Calculated properties

Compound & Symmetry & Method & Formation energy from the elements [eV atom⁻¹] \\
\hline
intermetallic CaY$_5$Ag$_4$ & P4/mmm, No. 123 & r2SCAN & -0.2 \\
lanthanum rhodium antimonide La$_4$Rh$_7$Sb$_6$ & Im$\bar{3}$m, No. 229 & r2SCAN & -0.9 \\
titanium vanadium germanide Ti$_2$VGe$_6$ & C222, No. 21 & r2SCAN & -0.3 \\
intermetallic MnCo$_5$ & P$\bar{6}$2m, No. 189 & r2SCAN & 0.1 \\
intermetallic Sc$_2$Au$_2$Al & P4/mbm, No. 127 & r2SCAN & -0.8 \\
Br$_6$Sc$_4$Si & Pbam, No. 55 & r2SCAN+rVV10 & -1.7 \\
lithium uranium oxide Li$_5$UO$_6$ & C2/m, No. 12 & r2SCAN & -2.5 \\
intermetallic Zr$_{13}$Zn$_2$ & P$\bar{1}$, No. 2 & r2SCAN & 0.0 \\
intermetallic La$_2$Ni$_2$In & P4/mbm, No. 127 & r2SCAN & -0.4 \\
cesium palladium gold bromide Cs$_2$PdAuBr$_6$ & I4/mmm, No. 139 & r2SCAN+rVV10 & -1.1 \\
SrCu2Ga3 & Cmcm & r2SCAN & -0.4 \\
yttrium iridium sulfide Y$_6$IrS$_5$ & C2/m, No. 12 & r2SCAN & -2.0 \\
palladium antimonide Pd$_8$Sb & I4/mmm, No. 139 & r2SCAN & -0.2 \\
W2NiPt8 & C2/m & r2SCAN & -0.2 \\
Y8InSn5 & I-4 & r2SCAN & -0.8 \\
Ca2In8Ga & P4/mmm & r2SCAN & -0.3 \\
intermetallic Cs$_3$CuSn$_4$ & Pmmn, No. 59 & r2SCAN & -0.3 \\
Sc4GaSiC2 & P-6m2 & r2SCAN & -0.6 \\
thallium iron fluoride TlFeF$_6$ & P$\bar{3}$1c, No. 163 & r2SCAN+U & -2.3 \\
As$_4$Hf$_2$Ni$_2$Pt$_2$Ti & Pm, No. 6 & r2SCAN & -0.8 \\
cesium silver bromide CsAgBr$_6$ & P$\bar{1}$, No. 2 & r2SCAN+rVV10 & -0.6 \\
Gd6CrSi2S14 & P1 & r2SCAN & -1.8 \\
tantalum ruthenium tin boride Ta$_2$Ru$_5$SnB$_2$ & P4/mbm, No. 127 & r2SCAN & -0.5 \\
potassium chromium sulfide KCr$_3$S$_3$ & P6$_3$/m, No. 176 & r2SCAN & -1.0 \\